DFT results

[GGA-PBEsol] bare InAs(110), band of the antisymmetric C-H stretch of CH3 bonded to N (2 modes per cell) at the reacting site after the step SiMe3(NMe2) → SiMe3* + NMe2*, 1.6 nm² supercell (remark: not checked against measurements; the product may have lower forms): IR intensity per cell with the field normal to the surface = 4.5 km/mol
[PBE0-D3(BJ)/SMD//B3LYP-D4] the aqueous cleavage of the Si-O bond of Si(OSiH3)2(OH)-OH (a cluster model of SiO2) by HF with HCl, 3 further explicit waters, etchant at 1 mol/L, its parts already together, associative path (remark: this method missed its lab check): largest free energy barrier at 25 °C measured from the reactants or any preceding minimum = 63.9 kJ/mol, log10 of the reaction rate per bond in 1/s from the Eyring equation at 25 °C with the preassociated etchant complex at 1 M = 1.6
[PBE0-D3(BJ)//ωB97X-D3(BJ)] gas-phase abstraction from Si(OCH₃)₄ by CH₃ to form Si(OCH₂)(OCH₃)₃ and CH₄ (remark: the same calculation in ωB97M-V missed its lab check on activation energies): activation enthalpy at 298 K relative to the separated reactants on the doublet surface = 27.8 kJ/mol
[HSE06 on r2SCAN geometries] Br:CdSe in the wurtzite (P6₃mc) structure at [Br] = 4.9×10²⁰ cm⁻³, i.e. 2.78% of the Se sites, periodic dopant array, charge state q = 0, cell fixed to the undoped r2SCAN+rVV10 lattice, no SOC (remark: this method missed its lab check): calculated ΔEg (undoped host, same electron density, jellium background) = -0.058 eV, optical band gap widening (undoped host, same electron concentration, jellium background) = 1.222 eV, electron optical effective mass (undoped host, same electron concentration, jellium background) = 0.312 m0, unscreened ħω_p (undoped host, same electron count, jellium background) = 1.47 eV
[HSE] MgO (Fm-3m), B on Mg's site next to a vacancy of O, charge +2, spin 1/2, about Cs symmetry, nucleus: Mg with 5 O at 2.03 to 2.21 Å, 3.05 Å from the atom with the most spin, mean of 2 alike (remark: the isotropic part lacks core polarization): ²⁵Mg isotropic hyperfine coupling constant = -17.6 MHz, axial component b of the ²⁵Mg hyperfine tensor (A∥ = A_iso + 2b) = -1.67 MHz
[PBE0-D3(BJ)/SMD//B3LYP-D4] Sn-O bond breaking by H₃PO₄(aq) in SnO₂ modeled as a Sn(OH)₂F-OSn(OH)₃ cluster, pathway with the entering group first bound to the metal, at 1 M etchant with 3 more explicit waters (remark: this method missed its lab check; rough, as its top isn't a saddle; the metal has fewer neighbors than in many solids, so may react far more easily than its film; the metal may hold too few waters; ωB97M-V's barriers on metals are below measured ones; forms with a further bridge, which can be much lower, were left out): largest free energy barrier at 25 °C measured from the reactants or any preceding minimum = 54.2 kJ/mol, log10 of the per-bond transition state theory rate in s⁻¹ at 25 °C in 1 M etchant = 3.3
[HSE] GaP, Mg_{Ga}-Zn_{Ga} pair, charge -1, spin 1/2, about Cs symmetry, nucleus: Ga with 4 P at 2.32 to 2.37 Å, 2.32 Å from the atom with the most spin, mean of 2 alike (remark: probably depends on the cell's size): N↑ − N↓ in the atom's Voronoi cell = -0.001 electrons, Ns↑ − Ns↓ in the atom's PAW sphere = -0.003 electrons, Np↑ − Np↓ in the atom's PAW sphere = -0.006 electrons, Nd↑ − Nd↓ in the atom's PAW sphere = 0.008 electrons
[r2SCAN on r2SCAN+rVV10 geometries] free-standing (001) slab of monoclinic (P21/c) HfO₂ with 6 cation layers, 2×1, bare, 1 Y for Hf and 1 interstitial H per cell (53 Å²), dopants in the topmost cation layer (remark: not checked against measurements): solution energy, taking up bixbyite Y₂O₃ and H₂O and giving off monoclinic HfO₂ = -1.685 eV per Y, ΔE_vac(doped) − ΔE_vac(undoped) with ΔE_vac taken as dopant-side face minus far face = -0.65 eV
[PBEsol on r2SCAN geometries] IrO₂ (P4₂/mnm), vacancy-mediated Pd diffusion, Ir-site substitutional–vacancy pair, vacancy also on the Ir site (remark: not checked against measurements; a structure wasn't relaxed in its final electronic state; activation energies built on it missed their lab check): migration energy along [110] = 4.44 eV, upper bound on the 3D migration barrier = 4.49 eV, energy of the highest solute–vacancy exchange transition state above the lowest-energy solute–vacancy pair = 3.19 eV
[r2SCAN+rVV10//rev-vdW-DF2] the reaction cyclo[C(CH3)N(CH3)SiHN(CH3)]* → cyclo[C(CH3)N(CH3)SiN(CH3)]* + H* on Ni/Si-terminated NiSi(010) (axes b < a < c) (remark: not checked against measurements): ΔrE for separately adsorbed species = 0.13 eV
[HSE] AlN, Mg_{Al}-Zn_{Al} pair, charge -1, spin 1/2, about Cs symmetry, nucleus: N with 3 Al at 1.85 to 1.88 Å and 1 Zn at 1.99 Å, 3.2 Å from the atom with the most spin, mean of 2 alike: principal component of A(¹⁴N) with the smallest absolute value = 0.41 MHz, intermediate-magnitude principal value of the ¹⁴N hyperfine tensor = 0.47 MHz, principal ¹⁴N hyperfine coupling constant of largest magnitude = 11.2 MHz, core contribution to A_iso(¹⁴N) = -3.46 MHz
[PBE0-D3(BJ) on r2SCAN+rVV10 geometries] In₂O₃ in non-crystalline form, reaction In-O + H2 → In-H + H-O of one molecule with one In-O bond, reaction at one typical 2.24 Å bond, where the attacked In has 6 O ligands and the departing O binds 4 In at 97°, 99° and 111° to that bond (remark: the same calculation in r2SCAN+rVV10 missed its lab check on reaction energies; a learned potential made the glass; other bonds change too; the search is unsure in glasses with a metal; reducing the cations instead may be far more favourable): energy of the product minus that of the free molecule plus the empty glass = 0.83 eV
[RPBE] interstitial B at the coincidence interface of Al₃Sc(111) with O-terminated α-quartz SiO₂(0001), Γ = 1/0.87 atoms/nm², 3:4 interface supercell, twisted by 30°, SiO₂ lattice strained 1.7% and 1.7% (remark: the same calculation in r2SCAN missed its lab check; an idealized interface, with no sites tried inside the SiO2; the partner has distorted; depends on the coverage, as the displaced atoms near their own image; the fracture surfaces are metastable; may depend strongly on the coverage; a lower structure may exist; the conductor would break within itself first; the bare oxygen-rich face may have a lower form): ΔW_sep per solute atom (Rice-Wang), solute on the Al₃Sc fracture surface, negative for embrittlement = 0.73 eV
[GGA-PBEsol] bare GaN(10-10), band of the symmetric N-C stretch of CH3 bonded to N (mixed with the rock of CH3 bonded to N; one mode per cell) at the reacting site after the step SiMe3(NMe2) → SiMe3* + NMe2*, 1.0 nm² supercell (remark: not checked against measurements; the product may have lower forms; rough, from few k-points): IR band intensity per simulation cell (sum over both field directions parallel to the surface) = 42 km/mol
[r²SCAN] rock salt AlN with As on 8.33% of the anion sites, Al₄₈N₄₄As₄ supercell, zero stress (remark: the same calculation in r2SCAN+rVV10 missed its lab check): energy difference from the wurtzite phase, E − E_wurtzite = 497.6 meV per formula unit
[HISS] diamond-cubic Ge (Fd-3m), Bi on Ge's site next to P on Ge's site, net spin 1 μB at charge +1 and 0 μB at charge 0 (remark: one charge is never the lowest (negative U); it has rearranged away from the named sites; such values missed their lab check): photon energy of vertical emission on electron capture at charge +1, if radiative = 0.23 eV, vertical hole photoionization energy of the defect in charge state +1 = 0.83 eV
[r²SCAN] NbN (P-6m2), vacancy-mediated Mn diffusion, N-site substitutional–vacancy pair, vacancy also on the N site (remark: not checked against measurements): vacancy–solute binding energy, positive for attraction = 0.51 eV
[GGA-PBEsol] single Zr atom adsorbed on Au(111) (remark: the same calculation in r2SCAN+rVV10 missed its lab check on barriers; the adatom is metastable, as it's lower once it enters or rearranges the surface): hopping barrier along the easiest diffusion direction = 0.086 eV, Ea (exchange mechanism, adatom with surface atom) = 0.368 eV
[GGA-PBEsol] β-Si₃N₄(0001) with 6.0 NH₂/nm² and 6.0 NH/nm², band of the symmetric N-H stretch of weakly hydrogen-bonded NH2 bonded to Hf and Si (2 modes per cell) at the reacting site after the step N-HfCl3* + N2H4 → N-HfCl2(NHNH2)* + HCl (earlier: HfCl4 binds at N-H and loses Cl as HCl), 1.5 nm² supercell (remark: such values missed their lab check in r2SCAN+rVV10; the product may have lower forms): harmonic freq. (intensity-weighted avg.) = 3304 cm⁻¹
[PBEsol on HSE06 geometries] α-Al₂O₃ (R-3c), point defect Tc_{Al}, charge -1, spin 1/2, about C3 symmetry, nucleus: Al with 6 O at 1.85 to 2.00 Å, 3.54 Å from the atom with the most spin, mean of 3 alike (remark: the isotropic part lacks core polarization): isotropic hyperfine parameter a for ²⁷Al = 4.43 MHz, ²⁷Al dipolar hyperfine coupling b (A∥ = a_iso + 2b) = 0.69 MHz
[r2SCAN+rVV10] polar orthorhombic (Pca21) HfO₂ with La on 6.25% of the cation sites and compensating vacancies on 1.56% of the O sites, biaxially strained (0%) (001) film, single Hf₃₀La₂O₆₃ SQS, coherent polarization reversal through the tetragonal structure (remark: not checked against measurements; the tetragonal structure is distorted): energy barrier for polarization reversal = 71.7 meV per formula unit, energy difference between the reversed and initial states at fixed dopant positions = 47.0 meV per formula unit, Ps along c (ΔP/2) = 47.6 μC/cm2
[rev-vdW-DF2] reaction Ni(CH3NC(CH3)NCH2)(Me-amd)* → Ni(Me-amd)* + CH3NC(CH3)NCH2* on Ni(111), Me-amd: N,N'-dimethylacetamidinate (remark: the barrier may be too low, as DFT didn't follow the whole path; DFT didn't follow the whole path): transition-state Ni–N bond length for the bond being broken = 2.63 Å, magnitude of the imaginary vibrational wavenumber at the saddle point, slab kept rigid = 77 cm⁻¹, net Bader charge of the adsorbate at the transition state = -0.77 e, ΔZPE‡ (forward) = -0.06 eV
[TASK on r2SCAN geometries] SiC (polytype 4H, P63mc) with 7.6×10²⁰ cm⁻³ of Pb impurities at 1.56% occupancy of the C sublattice, dopants: neutral and periodic, site: hexagonal, neighbors: 4 Si, lattice: undoped r2SCAN, site symmetry: 3m, SOC: off (remark: not checked against measurements; another form is close in energy, and other methods may prefer it): number of free carriers each dopant contributes to the host bands = 0.00
[PBEsol on r2SCAN geometries] Ti₂CN (I4₁/amd), migration of the Sn interstitial, chemically ordered alloy (remark: not checked against measurements): Em in the (001) plane = 2.94 eV, migration barrier in all three dimensions = 3.15 eV, dissolution energy of Sn at the rate-limiting saddle point (reference: bulk tin) = 15.21 eV
[DD-PBE0 on HSE06 geometries] monoclinic ZrO₂ (P2₁/c), Ge_{Zr}-Ti_{Zr} pair, charge +1, spin 1/2, about C1 symmetry, nucleus: Zr with 7 O at 2.02 to 2.32 Å, 2.23 Å from the atom with the most spin (remark: a lower, rearranged state exists; the isotropic part is numerically unsure by about 3 MHz; the isotropic part lacks core polarization): a_iso(⁹¹Zr) = 6.62 MHz
[r2SCAN on r2SCAN+rVV10 geometries] bare Ir(111), C atom (in C10H9Co2O4; bonded to 3 H and C; one of 3 alike) of reacted dicobalt hexacarbonyl tert-butylacetylene (split into C10H9Co2O4 (on Ir), 2 × CO (on Ir) and H (on Ir)), coverage 0.63 per nm² (remark: other products may be lower; a charge-transfer final state, so the main line may lie higher): net Bader charge of the core-ionized carbon atom, core-hole charge included = -1.08 e, adsorbate Bader electron gain in the core-hole state (overstates charge transfer) = 0.64
[HSE06 ΔSCF] nitrided SiO₂ on the (11-20) face of 4H-SiC, C atom (bonded to 1 H at 1.11 Å and 3 Si at 1.92 to 1.93 Å; bonded to the added H; 2.3 Å into the 4H-SiC from the interface) at interstitial H (charge +1; 3.3 Å into the 4H-SiC from the interface) in a stack (remark: atoms' shifts narrowly missed their lab check; one small model of the interface): C 1s chemical shift relative to the same atom in the absence of the defect = 1.66 eV
[dielectric-dependent range-separated hybrid r2SCAN] C adsorbed on free-standing single-layer 2H-MoSe₂ (remark: the same atoms are lower as another defect; a charge is only barely stable; such values missed their lab check): trap level Et − Ev (1+/2+) = 0.12 eV, trap depth Ec − Et (1+/2+) = 2.32 eV, ε(+2/+1) − E_vac = -5.87 eV
[r²SCAN] α-cristobalite SiO2(101) with 4.9 OCH3 per nm², one impact of a neutral 25 eV Ar atom, incident along the normal, on a line that passes 2.00 Å from H 1.9 Å above the top and 1.51 Å from H 0.6 Å above the top, slab at 0 K (remark: not checked against measurements; one trajectory, not a mean): residual energy change of the relaxed slab with the Ar and everything it emitted, at rest, versus the pristine slab and the isolated projectile = 2.21 eV
[r²SCAN] GaAs, point defect Auᵢ, q = +1 (remark: such values missed their lab check, which had only other elements; one k-point can split like atoms by about 0.3 eV): initial-state Ga 2p core-level shift (CLS) in binding energy vs. pristine bulk, mean over 2 atoms 2.5 Å from the defect centre = 0.47 eV, defect-induced change in the 2p binding energy of one gallium atom 2.6 Å from the center of the defect (initial-state model, relative to the perfect crystal) = 0.45 eV, defect-induced change in the 2p binding energy of one gallium atom 3.6 Å from the center of the defect (initial-state model, relative to the perfect crystal) = 0.34 eV, initial-state Ga 2p core-level shift (CLS) in binding energy vs. pristine bulk, mean over 3 atoms 3.7 Å from the defect centre = 0.19 eV
[DD-PBE0 on HSE06 geometries] InP, N_{P}-Hᵢ pair, charge 0, spin 1/2, about C3v symmetry, nucleus: P with 4 In at 2.55 to 2.56 Å, 6.34 Å from the atom with the most spin, mean of 3 alike (remark: the isotropic part lacks core polarization): ³¹P isotropic hyperfine interaction a_iso = 52.8 MHz, ³¹P dipolar HFC A_dip (A∥ = A_iso + 2A_dip) = 5.17 MHz
[harmonic transition-state theory on optB88-vdW//rev-vdW-DF2] reaction Rh(CH2CHCHCH2)(Cp)* + O* → Rh(CH2CHCHCH)(Cp)* + OH* on Rh(111) (remark: the same calculation in rev-vdW-DF2 missed its lab check on barriers; an adsorbate's ring lies on the surface, and has nearly left its metal): log10 of the forward rate coefficient in s⁻¹ per surface site at 200 °C, for unit coverages of the reactants = -2.1, log10 of the forward rate coefficient in s⁻¹ per surface site at 300 °C, for unit coverages of the reactants = 0.5, log10 of the forward rate coefficient in s⁻¹ per surface site at 400 °C, for unit coverages of the reactants = 2.3